At the DFT-r2SCAN level, a (10-10)-oriented Pt2Sc3 surface (space group P-3m1, trigonal) (15.7 Å slab) shows a density of electronic states g(E) within roughly 0.2 eV on either side of the Fermi level of 0.719 states/eV per atom. According to PET-OMAD-S (machine-learned potential), a (0 0 1)-oriented AgS2 surface (space group Pa-3, cubic) (9.2 Å slab) has a specific surface energy of 0.22 J/m^2. At the DFT-PBEsol level, the (100) surface of CaCuAl (space group I4/mmm) (8.6 Å film) shows an E_vac − EF of 3.42 eV. At the rev-vdW-DF2 level, a (1 0 0)-oriented CdPb4S5 surface (space group Immm, orthorhombic) (8.2 Å slab) (remark: doubtful: the cells may differ in a second way, such as a distortion that only some of them made, so their differences needn't come from the stated change) shows an electron affinity of 3.51 eV. At the PET-OMat-S (machine-learned potential) level, L12 Ir3Sc shows an atomic volume of 15.4 Å3/atom. At the DFT-r2SCAN level, the (100) surface of Mo2Sb3 (space group C2/m) (11.8 Å film) shows a density of electronic states g(E) within roughly 0.2 eV on either side of the Fermi level of 0.447 states/eV per atom. At the PET-OMAD-S (machine-learned potential) level, Se at the Sb position (site 1 of 3) in Al5As3GaSb3 (space group Pmm2, orthorhombic) (sublattice concentration 1/6) shows an energy of substitution of -0.83 eV. According to DFT (LDA), a (0 1 0)-oriented ordered Ge2.5Si1.5C surface (space group Imm2, orthorhombic) (3.6 Å slab) (remark: doubtful: it includes the strain energy of another functional's geometry) has a specific surface energy of 0.88 J/m^2. At the rev-vdW-DF2 level, BaFSbSe2 (space group P21/c, monoclinic) (remark: doubtful: differences from other cells or methods may come from unequal k-meshes, smearings or other settings) shows an orientationally averaged effective hole mass (harmonic average) of 2.653 m0. At the DFT-PBEsol level, a (1 0 1)-oriented CoCr2 surface (space group I4/mmm, tetragonal) (9.4 Å slab) shows an E_vac − EF of 4.62 eV. According to DFT-HSE06, the (10-10) surface of NbPdSi (space group P-62m) (9.2 Å film) has a theoretical VBM–CBM gap of 0.00 eV. At the DFT-PBEsol level, N at the O position (5-fold site) in AlFeLa2O6 (space group C2/m, monoclinic) (4.17% N substitution) shows an a of 9.380 Å, a lattice parameter b of 5.428 Å, a lattice constant c of 5.490 Å, an average distance from the dopant site to its 2 nearest neighbors of 1.903 Å and a change in average atomic volume of -0.413 %. According to optB88-vdW, the (010) surface of Ca3PdNi (space group P21/m) (6.2 Å film) has a density of electronic states g(E) within roughly 0.2 eV on either side of the Fermi level of 0.403 states/eV per atom. According to DFT-r2SCAN, CoMnNiSe3 (space group P21/m, monoclinic) (remark: doubtful) has a density of electronic states g(E) within roughly 0.4 eV on either side of the Fermi level of 0.553 states/eV per atom, a spin polarisation of the electronic states near the Fermi level of 30.79 % and a largest local spin magnetic moment μ_spin of 3.814 μ_B. According to DFT-HSE06, Na5O5Sb (space group C2/m, monoclinic) has an E_f of -1.58 eV/atom. According to r2SCAN+SOC, a (0 1 0)-oriented CdHRb2Sb surface (space group P21/m, monoclinic) (9.4 Å slab) has an ionization energy of 2.93 eV. At the DFT-r2SCAN level, the neutral Sr self-interstitial in AsRhSr (space group P63/mmc, hexagonal) (simulation box of 24 atoms) shows a maximum atomic displacement in the host lattice of 1.096 Å. According to r2SCAN+D4, a (0 0 1)-oriented strontium orthosilicate surface (space group Fddd, orthorhombic) (9.7 Å slab) has an electron affinity of 1.94 eV. At the optPBE-vdW level, Se at the P position (next to 2 Al and 2 In) in Al2In4N3P3 (space group Cm, monoclinic) (sublattice concentration 1/9) (remark: doubtful: it includes the strain energy of another functional's geometry) shows an energy of substitution of -0.71 eV. According to DFT-PBEsol, a (001) surface slab of In2ScZn (thickness ≈ 7 Å, indexed as {0001} in the underlying hexagonal cell, Ga substituted for the outermost In) has a density of electronic states g(E) within roughly 0.2 eV on either side of the Fermi level of 0.616 states/eV per atom. At the DFT-r2SCAN level, Sn at the In position (next to 4 As) in AlAs2In5P4 (space group P-4m2, tetragonal) (sublattice concentration 1/20) shows an a of 4.177 Å, a lattice constant c of 17.75 Å, an average distance from the dopant site to its 4 nearest neighbors of 2.664 Å and a change in average atomic volume of 0.697 %. At the MACE-MPA-0 (machine-learned potential) level, Ir6Mo5Ta (space group Pmm2, orthorhombic) shows a transverse wave speed cT in a polycrystalline solid of 3.071 km/s and an elastic Debye temperature θD of 411.9 K. At the r2SCAN+D3(BJ) level, ordered Ti5Zn4Al0.5Ga0.5 (space group I4/mmm, tetragonal) (remark: doubtful: it includes the strain energy of another functional's geometry) shows a mixing energy relative to Ti5Zn4Al and Ti5Zn4Ga in the P4/mmm structure of 15.33 meV/atom. At the DFT-PBEsol level, Co7Ni2 (space group P-31m) shows a C13 of 124.5 GPa, a C33 of 472.2 GPa, a C44 of 100.8 GPa, a largest local spin magnetic moment μ_spin of 1.719 μ_B, a Hill-averaged Poisson ratio of 0.290 and a polycrystalline longitudinal sound velocity of 6.495 km/s.